| crystal | symmetry | case | theory | remark | pair interaction energy E_int (negative values indicate attraction) [eV] |
|---|---|---|---|---|---|
| triclinic HfPb5O8 | P1 | middle pair | r2SCAN | doubtful: the reference from which the result counts may be unsound | 2.388 |
| triclinic Pb6SnPTe6 | P1 | far pair | MS0 | doubtful: it includes the strain energy of another functional's geometry | 0.104 |
| monoclinic In6Ga2P2As5Te | Cm | close pair | SG4 | doubtful: it includes the strain energy of another functional's geometry | 0.289 |
| triclinic Mg4Sc4Sn4PN11 | P1 | close pair | SCAN+rVV10 | doubtful: it includes the strain energy of another functional's geometry | 0.150 |
| Fe4RuSi7 | I4/mmm | middle pair | PET-OMat-S (machine-learned potential) | - | 0.884 |
| hexagonal Pt12HfIn7 | P-6m2 | close pair | optB88-vdW | doubtful: it includes the strain energy of another functional's geometry | -0.392 |
| Pd8PtTe6 | Pm | middle pair | optB86b-vdW | doubtful: it includes the strain energy of another functional's geometry | -0.003 |
| triclinic Sn6GaGe8C3 | P1 | middle pair | PET-OMAD-S (machine-learned potential) | - | 0.055 |